DFT results

According to r2SCAN molecular dynamics, the recoil ejection of N from the surface of TiN(111), with a full layer of O in the places of the next N (kick along the outward normal to the N atom, which has 6 N-Ti bonds to the surface and lies 2.18 Å below the highest atom, 0.93 nm² cell at 0 K, one trajectory after a recoil of 18.31 eV) has a vertical rise Δz of N at 3.46 fs of 0.54 Å, a vertical rise Δz of N at 7.37 fs of 1.07 Å, a vertical rise Δz of N at 11.29 fs of 1.51 Å, a vertical rise Δz of N at 16.64 fs of 2.05 Å, a vertical rise Δz of N at 22.4 fs of 2.58 Å and a vertical rise Δz of N at 28.17 fs of 3.02 Å.